Within r2SCAN meta-GGA, inverse spinel cadmium stannate (Imma) is found to have a calculated density of 6.905 g/cm3, an avg. NN distance r_NN of 2.113 Å, an a of 6.411 Å, a lattice parameter b of 6.457 Å, a lattice parameter c of 9.470 Å and a min. NN distance for Sn of 2.033 Å.

Ag3ZrF7 (Cm) was studied in r2SCAN meta-GGA, where its calculated density equals 5.691 g/cm3, its avg. NN distance r_NN equals 2.145 Å, its a equals 7.727 Å, its lattice parameter c equals 6.272 Å, its β angle of the conventional unit cell equals 120.0 ° and its avg. NN distance at the Zr site (7 neighbors) equals 2.071 Å.

Within r2SCAN meta-GGA, InBPAs (Pmm2) is found to have a calculated density of 4.889 g/cm3, an avg. NN distance r_NN of 2.252 Å, an a of 3.219 Å, a lattice parameter b of 3.362 Å, a lattice parameter c of 14.53 Å and an avg. NN distance at the B site (4 neighbors) of 2.000 Å.

Within r2SCAN meta-GGA, BaCaMg (P4/nmm) is found to have a calculated density of 2.635 g/cm3, an avg. NN distance r_NN of 3.555 Å, an a of 4.202 Å, a lattice parameter c of 14.39 Å and an avg. NN distance at the Mg site (12 neighbors) of 3.810 Å.

CaSrSb (I4/mmm) was studied in r2SCAN meta-GGA, where its calculated density equals 3.975 g/cm3, its avg. NN distance r_NN equals 3.233 Å, its a equals 4.918 Å, its lattice parameter c equals 17.23 Å and its avg. NN distance at the Sr site (12 neighbors) equals 3.619 Å.

Within r2SCAN meta-GGA, Mg2Hf3GeO10 (Cm) is found to have a calculated density of 6.718 g/cm3, an avg. NN distance r_NN of 1.964 Å, an a of 10.14 Å, a lattice parameter b of 3.894 Å, a lattice parameter c of 10.23 Å and a β angle of the conventional unit cell of 91.39 °.

Within r2SCAN meta-GGA, Zn3GaAlS6 (R3m) is found to have a calculated density of 3.768 g/cm3, an avg. NN distance r_NN of 2.307 Å, an a of 3.711 Å, a lattice parameter c of 53.80 Å and a S-site bond distance averaged over the first neighbor shell of 2.406 Å.

Hg2STe (P3m1) was studied in r2SCAN meta-GGA, where its calculated density equals 7.588 g/cm3, its avg. NN distance r_NN equals 2.637 Å, its a equals 4.417 Å, its lattice parameter c equals 7.264 Å and its avg. NN distance at the Hg site (4 neighbors) equals 2.716 Å.

Within DFT (PBEsol), lutetium arsenate (P4/nbm) is found to have a calculated density of 7.876 g/cm3, an avg. NN distance r_NN of 1.819 Å, an a of 5.338 Å, a lattice parameter c of 4.644 Å and an avg. NN distance at the As site (4 neighbors) of 1.721 Å.

chalcopyrite silver indium telluride was studied in r2SCAN meta-GGA, where its calculated density equals 5.819 g/cm3, its avg. NN distance r_NN equals 2.803 Å, its a equals 6.519 Å, its lattice parameter c equals 12.84 Å and its avg. NN distance at the Ag site (4 neighbors) equals 2.797 Å. In the lab, AgInTe2 (I-42d) shows a density of 6.12 g/cm³ (chalcopyrite, X-ray) and a = 6.419, c = 12.59 Å (chalcopyrite).

titanium dioxide (C2/m) was studied in HSE06 hybrid DFT, where its calculated density equals 3.808 g/cm3, its avg. NN distance r_NN equals 1.902 Å, its a equals 5.573 Å, its lattice parameter b equals 8.252 Å, its lattice parameter c equals 5.217 Å and its β angle of the conventional unit cell equals 119.5 °. In experiments on TiO2 (rutile, P42/mnm), the density is 4.17 g/cm³ (given as specific gravity).

RuAl (P2/m) was studied in r2SCAN meta-GGA, where its calculated density equals 7.741 g/cm3, its avg. NN distance r_NN equals 2.550 Å, its a equals 4.212 Å, its lattice parameter b equals 2.934 Å, its lattice parameter c equals 6.694 Å and its β angle of the conventional unit cell equals 95.09 °. Measurements on RuAl (CsCl type (B2), Pm-3m) find a density of 7.87 g/cm³ (theoretical density).

Within r2SCAN meta-GGA, TiV2MoS6 (R3) is found to have a calculated density of 4.436 g/cm3, an avg. NN distance r_NN of 2.367 Å, an a of 5.796 Å, a lattice parameter c of 16.91 Å and an avg. NN distance at the S site (4 neighbors) of 2.398 Å.

Within HSE06 hybrid DFT, Y2ScAlN4 (Pmmm) is found to have a calculated density of 5.096 g/cm3, an avg. NN distance r_NN of 2.286 Å, an a of 3.279 Å, a lattice parameter b of 4.644 Å, a lattice parameter c of 6.544 Å and an avg. NN distance at the Al site (6 neighbors) of 2.278 Å.

Within r2SCAN meta-GGA, Mg2RhAl3 (P63/mmc) is found to have a calculated density of 3.856 g/cm3, an avg. NN distance r_NN of 2.718 Å, an a of 5.248 Å, a lattice parameter c of 8.393 Å and an avg. NN distance at the Rh site (6 neighbors) of 2.580 Å.

Within r2SCAN meta-GGA, MgLu2IrO6 (R-3) is found to have a calculated density of 9.436 g/cm3, an avg. NN distance r_NN of 2.043 Å, an a of 5.498 Å, a lattice parameter c of 13.36 Å and an avg. NN distance at the Ir site (6 neighbors) of 2.006 Å.

Within HSE06 hybrid DFT, AgNaSn2Br6 (R3) is found to have a calculated density of 4.048 g/cm3, an avg. NN distance r_NN of 2.785 Å, an a of 7.650 Å, a lattice parameter c of 20.59 Å and an avg. NN distance at the Br site (4 neighbors) of 3.035 Å.

Zr3PtCu2Al3 (P-62m) was studied in r2SCAN meta-GGA, where its calculated density equals 7.375 g/cm3, its avg. NN distance r_NN equals 2.615 Å, its a equals 6.595 Å, its lattice parameter c equals 4.046 Å and its avg. NN distance at the Pt site (9 neighbors) equals 2.665 Å.

vanadium digermanide (Fddd) was studied in r2SCAN meta-GGA, where its calculated density equals 7.482 g/cm3, its avg. NN distance r_NN equals 2.549 Å, its a equals 4.790 Å, its lattice parameter b equals 8.484 Å, its lattice parameter c equals 8.572 Å and its avg. NN distance at the V site (14 neighbors) equals 2.857 Å.

Within DFT (PBEsol), strontium tungstate (Cmc21) is found to have a calculated density of 6.955 g/cm3, an avg. NN distance r_NN of 1.965 Å, an a of 3.868 Å, a lattice parameter b of 14.55 Å, a lattice parameter c of 5.694 Å and a min. NN distance for W of 1.791 Å. Experiment gives SrWO4 (tetragonal, I41/a) a density of 6.372 g/cm³ (X-ray).

Ca4Au (Pm-3m) was studied in r2SCAN meta-GGA, where its calculated density equals 3.056 g/cm3, its avg. NN distance r_NN equals 3.135 Å, its a equals 5.790 Å and its avg. NN distance at the Au site (6 neighbors) equals 2.895 Å.

CuAg7P4 (P-43m) was studied in r2SCAN meta-GGA, where its calculated density equals 7.277 g/cm3, its avg. NN distance r_NN equals 2.549 Å, its a equals 5.991 Å, its Cu–neighbour distance averaged over the 4 closest atoms equals 2.452 Å and its Ag–neighbour distance averaged over the 4 closest atoms equals 2.618 Å.

BeCd2Zn3Te6 (P3m1) was studied in HSE06 hybrid DFT, where its calculated density equals 5.531 g/cm3, its avg. NN distance r_NN equals 2.644 Å, its a equals 4.374 Å, its lattice parameter c equals 21.67 Å and its avg. NN distance at the Be site (4 neighbors) equals 2.572 Å.

PbGeP2 (I-42d) was studied in r2SCAN meta-GGA, where its calculated density equals 5.924 g/cm3, its avg. NN distance r_NN equals 2.482 Å, its a equals 6.774 Å, its lattice parameter c equals 8.352 Å and its avg. NN distance at the Pb site (4 neighbors) equals 2.955 Å.

ceria (CeO2) (Fm-3m) (-1.6% biaxial strain in the (001) plane) was studied in DFT (PBEsol), where its calculated density equals 7.402 g/cm3, its avg. NN distance r_NN equals 2.324 Å, its minimum first-shell distance around O equals 2.324 Å, its longest center-to-vertex distance in the O coordination polyhedron equals 2.324 Å and its out-of-plane strain normal to (001) equals 1.030 %. In the lab, unstrained CeO2 (Fm-3m) shows a density of 7132 kg/m³ (296 K).

Within r2SCAN meta-GGA, Ag2ScAlO4 (P-3m1) (1 + 1 superlattice) is found to have a calculated density of 5.881 g/cm3, an avg. NN distance r_NN of 2.040 Å, an a of 3.041 Å, a lattice parameter c of 12.40 Å, an Al–neighbour distance averaged over the 6 closest atoms of 1.979 Å and a Sc–neighbour distance averaged over the 6 closest atoms of 2.073 Å.

Within r2SCAN meta-GGA, Mn2Cd2SSe3 (R3m) (remark: not the ground state) is found to have a calculated density of 5.980 g/cm3, an avg. NN distance r_NN of 2.733 Å, an a of 3.896 Å, a lattice parameter c of 38.26 Å and an avg. NN distance at the Mn site (6 neighbors) of 2.716 Å.

ScFe (Pm-3m) was studied in r2SCAN meta-GGA, where its calculated density equals 4.915 g/cm3, its avg. NN distance r_NN equals 2.807 Å, its a equals 3.241 Å and its avg. NN distance at the Fe site (8 neighbors) equals 2.807 Å.

Within HSE06 hybrid DFT, K2SrSnTe4 (I-42m) is found to have a calculated density of 4.408 g/cm3, an avg. NN distance r_NN of 3.031 Å, an a of 8.618 Å, a lattice parameter c of 8.064 Å and an avg. NN distance at the K site (14 neighbors) of 3.953 Å.

Within r2SCAN meta-GGA, LaNi3Ag2 (Cmmm) is found to have a calculated density of 8.781 g/cm3, an avg. NN distance r_NN of 2.569 Å, an a of 5.403 Å, a lattice parameter b of 8.949 Å, a lattice parameter c of 4.151 Å and an avg. NN distance at the Ag site (8 neighbors) of 2.667 Å.

Within r2SCAN meta-GGA, MgZn3Ge2O8 (R-3m) is found to have a calculated density of 5.715 g/cm3, an avg. NN distance r_NN of 1.869 Å, an a of 5.865 Å, a lattice parameter c of 14.45 Å, a Mg–neighbour distance averaged over the 6 closest atoms of 2.073 Å and a Zn–neighbour distance averaged over the 6 closest atoms of 2.092 Å.

Within r2SCAN meta-GGA, CsNaIn2O2 (Cm) is found to have a calculated density of 4.562 g/cm3, an avg. NN distance r_NN of 2.369 Å, an a of 12.28 Å, a lattice parameter b of 3.456 Å, a lattice parameter c of 7.340 Å and a β angle of the conventional unit cell of 102.6 °.